monoclinic BiSbTe3 (space group No. 10), B in an interstitial position, atomically ordered alloy by r²SCAN+rVV10 => distance from the B atom to its nearest neighbour, Te (charge +3) 2.27 Å, distance from the B atom to its nearest neighbour, Te (charge +1) 2.29 Å